Simulation summary

Q: What does DFT-PBEsol give for a substitutional Sb impurity (SbTi) in hexagonal close-packed Ti (1 in 36)?
A: The DOS within ~0.4 eV of EF is 1.280 states/eV per atom.

Task: estimate the PET-OMAD-S (machine-learned potential) result for a Ca atom occupying a Sr lattice site (CaSr) in AlSr2Zn7 (space group #21) (1 in 6).
Answer: substitutional energy -0.03 eV

Q: What does DFT-PBEsol give for the (100) surface of LaPdGeN (space group P4/nmm) (3.9 Å film) (remark: doubtful)?
A: The DOS within ~0.2 eV of EF is 0.370 states/eV per atom.

Task: estimate the DFT-HSE06 result for a Si atom occupying a Sb lattice site (SiSb) (site 2 of 4) in Al3AsGa2Sb4 (space group #1) (1 in 12).
Answer: calculated largest eigenvalue gap in the neighborhood of the Fermi level 1.111 eV and calculated HOMO-LUMO energy gap ΔEHL 0.000 eV

Q: What does DFT (LDA) give for a neutral vacant Ge site (VGe) (site 3 of 3) in ordered Ge0.6Si0.4 (space group #15) (50-atom cell)?
A: The calculated HOMO-LUMO energy gap ΔEHL is 0.000 eV.

Task: estimate the DFT-r2SCAN result for the (10-11) surface of V4Cr (space group R-3m) (10.3 Å film).
Answer: DOS within ~0.2 eV of EF 1.195 states/eV per atom

Task: estimate the DFT (LDA) result for As2Ga5P2Sb (space group #5).
Answer: directionally averaged hole effective mass (harmonic mean) 0.115 mₑ

Q: What does DFT-r2SCAN give for a neutral Au vacancy in GdAu2In (space group Fm-3m) (32-atom cell)?
A: The DOS within ~0.4 eV of EF is 0.409 states/eV per atom, the spin polarization P close to the Fermi level is -11.40 %, the total magnetic moment per cell is 57.58 μ_B and the maximum local spin moment is 6.831 μ_B.

Task: estimate the PBEsol+DMFT result for VW(001) surface (space group #129) (12.2 Å film).
Answer: calculated band gap 0.00 eV

Q: What does DFT-HSE06 give for BrNaO2(010) surface (space group #14) (17.0 Å film)?
A: The calculated band gap is 3.69 eV.

Task: estimate the rev-vdW-DF2 result for AgBa4Ge(001) surface (space group #15) (9.2 Å film).
Answer: workfunction 2.53 eV

Task: estimate the r2SCAN+rVV10 result for a neutral V-on-Mo antisite (next to 6 S) in Mo3VS6Se2 (space group Cm) (24-atom cell).
Answer: DOS within ~0.4 eV of EF 0.271 states/eV per atom, spin polarization P close to the Fermi level -26.35 %, total magnetic moment per cell 2.178 μ_B and maximum local spin moment 0.725 μ_B

Q: What does r2SCAN+rVV10 give for CaIrNiP2(100) surface (space group #119) (7.9 Å film)?
A: The specific surface energy is 1.27 J m⁻².

Q: What does DFT-HSE06 give for a neutral vacant Cl site (VCl) in elpasolite Cl6Cs2NaY (30-atom cell)?
A: The calculated largest eigenvalue gap in the neighborhood of the Fermi level is 4.574 eV, the calculated HOMO-LUMO energy gap ΔEHL is 1.044 eV, the total magnetic moment per cell is 1 μ_B and the maximum local spin moment is 0.123 μ_B.

Q: What does HSEsol+SOC give for a 2D form of MoS7Se3W4 (space group #8) (1 layer) (remark: doubtful)?
A: The valence band maximum below the vacuum level is 5.82 eV.

Task: estimate the DFT-PBEsol result for TaTi3(100) surface (space group #44) (5.6 Å film).
Answer: workfunction 3.49 eV